| crystal | space group | functional | result |
|---|---|---|---|
| KV2O2F5 | I4/mmm | r2SCAN+rVV10 | volume per atom 12.1 Å³ per atom |
| SrNiGe2As | I4mm | r²SCAN | formation energy per atom -0.54 eV per atom |
| rubidium nickel bromide Rb2NiBr6 | P2/m | r2SCAN+rVV10 | formation energy per atom -1.11 eV per atom |
| cobalt manganese molybdenum oxide CoMnMoO6 | P-42_1m | r2SCAN+rVV10 | formation energy per atom -1.89 eV per atom |